Calculated properties

Calculations on NaNiTl2F6 (I4/mmm) (on the lattice of NaPdTl2F6) with SOGGA yield a magnetic moment per atom of 0.10 μB/atom.
Calculations on tetragonal Zr-Mn-Rh compound ZrMnRh2 (P4/mmm, tetragonal) with PBEsol+SOC yield a magnetic moment per atom of 0.00 μB/atom.
With r2SCAN, we obtain for MgMnAu4Zn2 (P4/mmm) a magnetic moment per atom of 0.54 μB/atom.
With N12, we obtain for monoclinic neptunium disilicide (NpSi2) (C2/c, monoclinic) a magnetic moment per atom of 0.00 μB/atom.
With r2SCAN, we obtain for HfVO4 (P-421m) a magnetic moment per atom of 0.17 μB/atom.
With HSE06, we obtain for rhombohedral W3VCrN5 (tungsten vanadium chromium nitride) (R3m, rhombohedral) (remark: not the ground state) a magnetic moment per atom of 0.48 μB/atom.
Calculations on orthorhombic Fe3 O3 S2 Sr2 (Pbam, orthorhombic) with HSE06 yield a magnetic moment per atom of 1.20 μB/atom.
With WC, we obtain for rhombohedral TiIn2AlO6 (titanium indium aluminum oxide) (R3, rhombohedral) a magnetic moment per atom of 0.08 μB/atom.
Calculations on tetragonal Ti-Ir-Co compound Ti6IrCo (I4/mmm, tetragonal) with GAM yield a magnetic moment per atom of 0.08 μB/atom.
With LDA, we obtain for tetragonal Li2MnCl4 (lithium manganese chloride) (I-42m, tetragonal) (under biaxial strain of +2.4% in the (001) plane) a magnetic moment per atom of 0.71 μB/atom.
Calculations on rhombohedral Lu-Fe-Co-Ni compound Lu3Fe2Co6Ni (R-3m, rhombohedral) with WC yield a magnetic moment per atom of 0.99 μB/atom.
With PBEsol, we obtain for monoclinic Ru-Co-Ni compound RuCo2Ni (Cm, monoclinic) (strained +1.5% in shear between [100] and [010]) a magnetic moment per atom of 0.73 μB/atom.
Calculations on orthorhombic TiFe5B2 (titanium iron boride) (Immm, orthorhombic) (keeping the HfFe5B2 lattice) with PBEsol yield a magnetic moment per atom of 1.13 μB/atom.
Calculations on MnCo3Pd2Ni2 (P-4m2) with PBEsol yield a magnetic moment per atom of 1.35 μB/atom.
With PBEsol, we obtain for monoclinic Ru-Co-Ni compound RuCo2Ni2 (C2/m, monoclinic) (remark: doubtful: two programs disagree under PBEsol) a magnetic moment per atom of 0.78 μB/atom.
With HSE06, we obtain for tetragonal CsRb2RhO4 (cesium rubidium rhodium oxide) (I-4m2, tetragonal) a magnetic moment per atom of 0.25 μB/atom.